1. bare W(110), surface W atom (bonded to H and 10 W, and to B of the adsorbate; 0.1 Å above the adsorbate-free surface's top heavy atom; one of 2 alike) beside intact adsorbed B2H6, coverage 0.88 per nm²: r²SCAN on r²SCAN+rVV10 geometries (remark: partly dissociated, with a bond stretched by over 18%; at best metastable, as a reacted form is lower) Bader charge of W (ground state) 0.23 e, Bader charge of W (with the core hole, counting its charge) -0.40 e
2. 2H-tungsten diselenide, (O_Se–N_Se) defect complex, 2H stacking, cell parameters taken from experiment, defect charge -1: r2SCAN meta-GGA Bader charge of W (mean over 3 atoms 1.7 Å from the defect's centre) 1.46 e, Bader charge of Se (mean over 12 atoms 3.6 Å from the defect's centre) -0.57 e
3. 2H-tungsten disulfide, (H_i–V_S) defect complex, 2H stacking, cell parameters taken from experiment, defect charge +1: r2SCAN meta-GGA Bader charge of W (mean over 3 atoms 2.2 Å from the defect's centre) 1.30 e, Bader charge of S (one atom 2.9 Å from the defect's centre) -0.64 e, Bader charge of S (mean over 6 atoms 3.1 Å from the defect's centre) -0.67 e, Bader charge of S (mean over 3 atoms 3.8 Å from the defect's centre) -0.68 e, Bader charge of W (mean over 2 atoms 3.8 Å from the defect's centre) 1.36 e, Bader charge of S (mean over 5 atoms 4.2 Å from the defect's centre) -0.64 e
4. W(110)/m-HfO2(010)/W(110) (+5.6 O/nm²), W atom (bonded to 1 O at 2.05 Å and 10 W at 2.64 to 3.14 Å; in the electrode's outer plane) in a stack: r2SCAN meta-GGA (remark: one small model of the interface) Bader charge of W (ground state) 0.30 e
5. amorphous Al2O3 between W(110) electrodes with 6.2 more O per nm², W atom (bonded to 2 O at 1.97 to 2.36 Å and 8 W at 2.71 to 3.27 Å; in the electrode's outer plane) in a stack: r2SCAN meta-GGA (remark: one small model of the interface; the stack has a lower, rebuilt form) Bader charge of W (ground state) 0.66 e
6. nickel monoaluminide (Pm-3m, No. 221), W diffusing by the vacancy mechanism, replacing aluminum, with an aluminum-site vacancy as its partner: r2SCAN meta-GGA Bader charge of W (in the lowest state) 0.54 e, magnetic moment of W (in the lowest state) 0.0 μB, relaxation volume (in the lowest state) -2.0 Å³, shortest W-Ni distance (in the lowest state) 2.45 Å, shortest W-Al distance (in the lowest state) 2.90 Å